{"formula": "triclinic NbZrSi₂O₈", "sg": "P1, #1", "xc": "DFT-PBE", "E_f [eV per atom]": -2.74}
{"formula": "hexagonal Hf₄SiN₃", "sg": "P6₃/mmc, #194", "xc": "DFT-PBEsol", "E_f [eV per atom]": -1.63}
{"formula": "tetragonal Sc₂CsP₂", "sg": "I4/mmm, #139", "xc": "MACE-MPA-0 (machine-learned potential)", "remark": "doubtful: it relaxed to a cell whose proportions differ from the given one's by over 8%", "E_f [eV per atom]": -0.93}
{"formula": "tetragonal TiZrCa₂O₆", "sg": "I4/m, #87", "xc": "DFT-r2SCAN", "E_f [eV per atom]": -3.47}
{"formula": "skutterudite Co₄LaSb₁₂", "xc": "DFT-PBE", "E_f [eV per atom]": -0.27}
{"formula": "tetragonal K₂BrCl", "sg": "P4/mmm, #123", "xc": "DFT-PBE", "E_f [eV per atom]": -1.90}
{"formula": "trigonal Al₂InBAs₄", "sg": "P3m1, #156", "xc": "PET-OMat-S (machine-learned potential)", "E_f [eV per atom]": -0.09}
{"formula": "monoclinic PtNbTe₄", "sg": "P2/m, #10", "xc": "DFT (LDA)", "remark": "doubtful: it includes the strain energy of another functional's geometry", "E_f [eV per atom]": -0.27}
{"formula": "rhombohedral GaInSeTe", "sg": "R3m, #160", "xc": "PBE+D3(BJ)", "E_f [eV per atom]": -0.33}
{"formula": "HfCO4", "sg": "Cc", "xc": "DFT (LDA)", "remark": "doubtful: it includes the strain energy of another functional's geometry", "E_f [eV per atom]": -2.50}
{"formula": "orthorhombic Hf₂SiGeO₈", "sg": "Imm2, #44", "xc": "SevenNet-0+D3(BJ) (machine-learned potential)", "E_f [eV per atom]": -2.83}
{"formula": "rhombohedral AgLiF₂", "sg": "R3̄m, #166", "xc": "DFT-PBEsol", "E_f [eV per atom]": -1.94}